monoclinic Ga2O3, substitutional Al on the Ga site, Ga(tet) site, uncharged defect, mean over crystallographic directions / HSE06 (partly with r²SCAN force constants) + T-matrix and Boltzmann transport (remark: the same calculation in r2SCAN missed its lab check) / critical defect density nc for a 10% loss of lattice thermal conductivity (LTC) at 300 K 3.4e+20 cm^-3
zinc-blende AlP in F-43m, No. 216, H interstitial, defect charge +1, carrier-phonon scattering not included / r²SCAN + T-matrix and Boltzmann transport (remark: this method missed its lab check on dopants that give free carriers; the defect's scattering is probably a little low; rough, as an atom is too loosely held to be harmonic) / critical defect density nc for a 10% loss of lattice thermal conductivity (LTC) at 300 K 1.8e+18 cm^-3 / critical defect density nc for a 50% loss of lattice thermal conductivity (LTC) at 300 K 4.9e+19 cm^-3
GaP, substitutional As on the Ga site, uncharged / r²SCAN + T-matrix and Boltzmann transport (remark: this method missed its lab check) / critical defect density nc for a 10% loss of lattice thermal conductivity (LTC) at 300 K 4e+17 cm^-3 / critical defect density nc for a 50% loss of lattice thermal conductivity (LTC) at 300 K 1.2e+19 cm^-3
cubic diamond (C), Ni interstitial, uncharged / r²SCAN + T-matrix and Boltzmann transport (remark: this method missed its lab check) / critical defect density nc for a 10% loss of lattice thermal conductivity (LTC) at 300 K 7.1e+17 cm^-3 / critical defect density nc for a 50% loss of lattice thermal conductivity (LTC) at 300 K 1.2e+19 cm^-3